DFT results

crystal  symmetry  case  theory  strain energy per atom [meV atom⁻¹]  average in-plane stress (tensile positive) [GPa]
wolframite-type MgMoO4  -  -3.6% (001) biaxial strain, out-of-plane dimension fixed  PBEsol  30.02  -13.49
Ca2LaNiSr  P4/mmm, No. 123  -2.25% (100) biaxial strain, out-of-plane dimension fixed  SevenNet-l3i5 (machine-learned potential)  9.642  -2.004
GaAl3BAs5  R3m  -0.75% biaxial strain in the (0001) plane  PBEsol  1.219  -1.255
CdHg2ZnTe4  P-4m2  +1% biaxial strain in the (110) plane  GAM  0.569  0.332